Computed values

## gas-phase oxidative addition MoHCp(CO)2 + CH3CH2I → MoH(C2H5)CpI(CO)2
ωB97M-V//ωB97X-D3(BJ) results
Eckart tunneling correction factor for the highest transition state at 100 °C: 1.1
Eckart tunneling correction factor for the highest transition state at 200 °C: 1.1
Eckart tunneling correction factor for the highest transition state at 300 °C: 1.1
Eckart tunneling correction factor for the highest transition state at 400 °C: 1

## reaction Ti(CH3)Cl3(g) + SiH2Cl2(g) → Ti(SiHCl2)(CH3)Cl2(g) + HCl(g)
ωB97M-V//ωB97X-D3(BJ) results
Eckart tunneling correction factor for the highest transition state at 100 °C: 1.1
Eckart tunneling correction factor for the highest transition state at 200 °C: 1.1
Eckart tunneling correction factor for the highest transition state at 300 °C: 1
Eckart tunneling correction factor for the highest transition state at 400 °C: 1

## gas-phase abstraction Rh(MeCp)(chd) + CH3 → Rh(cyclo[C(CH2)CHCHCHCH])(chd) + CH4, chd: 1,3-cyclohexadiene
ωB97M-V//ωB97X-D3(BJ) results
Eckart tunneling correction factor for the highest transition state at 100 °C: 8.8
Eckart tunneling correction factor for the highest transition state at 200 °C: 3.5
Eckart tunneling correction factor for the highest transition state at 300 °C: 2.3
Eckart tunneling correction factor for the highest transition state at 400 °C: 1.8

## gas-phase reaction MoO2Br2 + Si(NH2)(OSiH3)3 → MoO(OSi(OSiH3)3)(NH2)Br2, second reactant: a molecular model of an amino group on oxide; surface modeled: silicon oxynitride
ωB97M-V//ωB97X-D3(BJ) results
remark: another of the model's groups binds in the highest saddle, which may lie too low
Eckart tunneling correction factor for the highest transition state at 100 °C: 1
Eckart tunneling correction factor for the highest transition state at 200 °C: 1
Eckart tunneling correction factor for the highest transition state at 300 °C: 1
Eckart tunneling correction factor for the highest transition state at 400 °C: 1

## the gas-phase silylation PtCl2(CO)2 + SiHCl3 → Pt(SiCl3)Cl(CO)2 + HCl
ωB97M-V//ωB97X-D3(BJ) results
Eckart tunneling correction factor for the highest transition state at 100 °C: 1
Eckart tunneling correction factor for the highest transition state at 200 °C: 1
Eckart tunneling correction factor for the highest transition state at 300 °C: 1
Eckart tunneling correction factor for the highest transition state at 400 °C: 1

## exchange reaction WOF4(g) + SiH2I2(g) → WOF3I(g) + SiH2FI(g)
ωB97M-V//ωB97X-D3(BJ) results
Eckart tunneling correction factor for the highest transition state at 100 °C: 1
Eckart tunneling correction factor for the highest transition state at 200 °C: 1
Eckart tunneling correction factor for the highest transition state at 300 °C: 1
Eckart tunneling correction factor for the highest transition state at 400 °C: 1

## protonolysis channel of the gas-phase ScCl3 + CH3C(O)OH reaction leading to Sc(CH3C(O)O)Cl2 + HCl
ωB97M-V//ωB97X-D3(BJ) results
Eckart tunneling correction factor for the highest transition state at 100 °C: 1
Eckart tunneling correction factor for the highest transition state at 200 °C: 1
Eckart tunneling correction factor for the highest transition state at 300 °C: 1
Eckart tunneling correction factor for the highest transition state at 400 °C: 1

## gas-phase protonolysis NiCl2 + CH3C(O)OH → Ni(CH3C(O)O)Cl + HCl
ωB97M-V//ωB97X-D3(BJ) results
Eckart tunneling correction factor for the highest transition state at 100 °C: 1
Eckart tunneling correction factor for the highest transition state at 200 °C: 1
Eckart tunneling correction factor for the highest transition state at 300 °C: 1
Eckart tunneling correction factor for the highest transition state at 400 °C: 1

## gas-phase conversion of HfI4 to Hf(CH3CH2O)I3 via protonolysis by CH3CH2OH with release of HI
ωB97M-V//ωB97X-D3(BJ) results
Eckart tunneling correction factor for the highest transition state at 100 °C: 1
Eckart tunneling correction factor for the highest transition state at 200 °C: 1
Eckart tunneling correction factor for the highest transition state at 300 °C: 1
Eckart tunneling correction factor for the highest transition state at 400 °C: 1

## the gas-phase protolysis InCp + CH3SH → In(CH3S) + CpH
ωB97M-V//ωB97X-D3(BJ) results
Eckart tunneling correction factor for the highest transition state at 100 °C: 2
Eckart tunneling correction factor for the highest transition state at 200 °C: 1.5
Eckart tunneling correction factor for the highest transition state at 300 °C: 1.3
Eckart tunneling correction factor for the highest transition state at 400 °C: 1.2

## bimolecular gas-phase addition step H2S + MoO2Cl2 → MoO(OH)(SH)Cl2
ωB97M-V//ωB97X-D3(BJ) results
Eckart tunneling correction factor for the highest transition state at 100 °C: 5.9
Eckart tunneling correction factor for the highest transition state at 200 °C: 2.7
Eckart tunneling correction factor for the highest transition state at 300 °C: 1.9
Eckart tunneling correction factor for the highest transition state at 400 °C: 1.6

## the gas-phase abstraction Cu(iPr-amd) + O → Cu(CH3CH(CH2)NC(CH3)NCH(CH3)CH3) + OH, iPr-amd: N,N'-diisopropylacetamidinate
ωB97M-V//ωB97X-D3(BJ) results
Eckart tunneling correction factor for the highest transition state at 100 °C: 1
Eckart tunneling correction factor for the highest transition state at 200 °C: 1
Eckart tunneling correction factor for the highest transition state at 300 °C: 1
Eckart tunneling correction factor for the highest transition state at 400 °C: 1

## the gas-phase ligand exchange HfI4 + GeH4 → HfHI3 + GeH3I
ωB97M-V//ωB97X-D3(BJ) results
Eckart tunneling correction factor for the highest transition state at 100 °C: 1
Eckart tunneling correction factor for the highest transition state at 200 °C: 1
Eckart tunneling correction factor for the highest transition state at 300 °C: 1
Eckart tunneling correction factor for the highest transition state at 400 °C: 1

## gas-phase abstraction from Zn(CH3)2 by atomic chlorine to form Zn(CH2)(CH3) and HCl
ωB97M-V//ωB97X-D3(BJ) results
Eckart tunneling correction factor for the highest transition state at 100 °C: 1
Eckart tunneling correction factor for the highest transition state at 200 °C: 1
Eckart tunneling correction factor for the highest transition state at 300 °C: 1
Eckart tunneling correction factor for the highest transition state at 400 °C: 1

## gas-phase conversion of BBr2OCH3 to BBr(OCH3)2 via protonolysis by CH3OH with release of HBr
ωB97M-V//ωB97X-D3(BJ) results
Eckart tunneling correction factor for the highest transition state at 100 °C: 1.1
Eckart tunneling correction factor for the highest transition state at 200 °C: 1.1
Eckart tunneling correction factor for the highest transition state at 300 °C: 1
Eckart tunneling correction factor for the highest transition state at 400 °C: 1

## the gas-phase abstraction SiCl(CH3)3 + OH → SiCl(CH2)(CH3)2 + H2O
ωB97M-V//ωB97X-D3(BJ) results
Eckart tunneling correction factor for the highest transition state at 100 °C: 1.5
Eckart tunneling correction factor for the highest transition state at 200 °C: 1.3
Eckart tunneling correction factor for the highest transition state at 300 °C: 1.2
Eckart tunneling correction factor for the highest transition state at 400 °C: 1.2

## gas-phase conversion of Al(C2H5)(NH2)2 to Al(NH2)3 via protonolysis by NH3 with release of C2H6
ωB97M-V//ωB97X-D3(BJ) results
Eckart tunneling correction factor for the highest transition state at 100 °C: 5.2
Eckart tunneling correction factor for the highest transition state at 200 °C: 2.6
Eckart tunneling correction factor for the highest transition state at 300 °C: 1.9
Eckart tunneling correction factor for the highest transition state at 400 °C: 1.6

## oxidative addition [Rh(Me-amd)(CO)2] + SiH2Cl2 → [RhH(Me-amd)(SiHCl2)(CO)2] in the gas phase, Me-amd: N,N'-dimethylacetamidinate
ωB97M-V//ωB97X-D3(BJ) results
Eckart tunneling correction factor for the highest transition state at 100 °C: 1
Eckart tunneling correction factor for the highest transition state at 200 °C: 1
Eckart tunneling correction factor for the highest transition state at 300 °C: 1
Eckart tunneling correction factor for the highest transition state at 400 °C: 1

## gas-phase ligand exchange Cu(dmap)2 + SiH(CH3)3 → CuH(dmap) + Si(CH3)3(OCH(CH2N(CH3)2)(CH3)), dmap: 1-dimethylamino-2-propoxide
ωB97M-V//ωB97X-D3(BJ) results
Eckart tunneling correction factor for the highest transition state at 100 °C: 1
Eckart tunneling correction factor for the highest transition state at 200 °C: 1
Eckart tunneling correction factor for the highest transition state at 300 °C: 1
Eckart tunneling correction factor for the highest transition state at 400 °C: 1